First-principles data

We ran r2SCAN+U on NiNpMoO6 (P-31c) and found that its μ_Ni is -1.65 μ_B, its μ_Np is 1.38 μ_B, its μ_Mo is 1.04 μ_B and its μ_O is -0.12 μ_B.
When Mn3Co4Al (I4/mmm) is calculated with r²SCAN, the μ_Co is 1.02 μ_B and the μ_Al is -0.12 μ_B.
When CrVF6 (R-3) is calculated with r2SCAN+U, the μ_Cr is 2.44 μ_B and the μ_V is 1.55 μ_B.
When the potassium cadmium fluoride K3CdF6 (P21/c, no. 14) is calculated with r²SCAN, the μ_Cd is 0.20 μ_B.
When the scandium chromium sulfide ScCr2S4 (Imma, no. 74) is calculated with r²SCAN, the μ_Sc is 0.12 μ_B.
When the sodium neptunium tungsten oxide NaNpW2O8 (I-4, no. 82) is calculated with r2SCAN+U, the μ_Np is 3.49 μ_B.
When the silver nickel chloride Ag6NiCl12 (R-3, no. 148) is calculated with r2SCAN+U+rVV10, the μ_Ni is 1.65 μ_B.
When the cesium neptunium tin bromide CsNpSn2Br8 (P-1, no. 2) is calculated with r2SCAN+rVV10, the μ_Np is 3.74 μ_B.
When the rubidium gallium uranium bromide RbGaUBr6 (P-31c, no. 163) is calculated with r2SCAN+U, the μ_U is 1.97 μ_B.
We ran r2SCAN+rVV10 on VP2H8Br6 (I4/m, no. 87) and found that its μ_V is 1.03 μ_B.
We ran r2SCAN+U on CaCu3Fe2Sb2O12 (Pn-3, no. 201) and found that its μ_Cu is -0.64 μ_B and its μ_Fe is 4.01 μ_B.
We ran r2SCAN+U on the rubidium sodium plutonium iodide RbNaPu2I8 (P2/m, no. 10) and found that its μ_Pu is 4.92 μ_B.
When TiICl2 (P-1, no. 2) is calculated with r2SCAN+U+rVV10, the μ_Ti is 0.84 μ_B.
We ran r2SCAN+U+rVV10 on the potassium chromium fluoride KCr2F12 (P-1, no. 2) and found that its μ_Cr is 0.51 μ_B.
We ran r2SCAN+rVV10 on NbV2Se4S2 (P3m1, no. 156) and found that its μ_Nb is 0.44 μ_B.
We ran r²SCAN on cerium diphosphide (P21/c, no. 14) and found that its μ_Ce is 0.90 μ_B.
When the gadolinium nickel bromide GdNiBr (P-3m1, no. 164) is calculated with r2SCAN+rVV10, the μ_Gd is 7.12 μ_B and the μ_Ni is -0.48 μ_B.
When the potassium palladium uranium sulfide K2Pd3US6 (Fmmm, no. 69) is calculated with r²SCAN, the μ_U is 1.80 μ_B.
When Rb3Ce3GeS8 (R-3m) is calculated with r2SCAN+rVV10, the μ_Ce is 0.40 μ_B.
We ran r2SCAN+U on Tl2RhNp3O12 (P1) and found that its μ_Rh is 0.49 μ_B.
We ran r2SCAN+rVV10 on the lithium copper neptunium telluride Li2Cu2NpTe4 (C2/m, no. 12) and found that its μ_Cu is -0.04 μ_B and its μ_Np is 3.56 μ_B.
We ran r²SCAN on the manganese cobalt antimonide Mn5Co6Sb (Immm, no. 71) and found that its μ_Sb is -0.06 μ_B.
We ran r2SCAN+rVV10 on C24H24CuN6O8S2 (P-1, no. 2) and found that its μ_Cu is 0.64 μ_B.
We ran r2SCAN+U on Cs3UI2Cl6 (C2/m, no. 12) and found that its μ_U is 1.15 μ_B.